| formula | space group | theory | net magnetization [μB/atom] |
|---|---|---|---|
| Al31Sn16BiTe16 | P2 | HSEsol | 0.00 |
| LiTaO$_2$ | P6$_3$/mmc | r2SCAN+rVV10 | 0.00 |
| Mn$_2$Al$_3$ | I4/mmm | DFT-r2SCAN | 0.00 |
| CsKIn2F6 | Pc | DFT-r2SCAN | 0.00 |
| HfTe$_8$Cl$_6$ | P$\bar{1}$ | r2SCAN+rVV10 | 0.00 |
| AlRhTe$_4$ | P2/m | r2SCAN+D4 | 0.00 |
| CrBO$_3$ (chromium(III) borate) | Pnma | r2SCAN+U | 0.00 |
| Bi$_3$AsS$_6$ | P2$_1$/m | HSE06+D3 | 0.00 |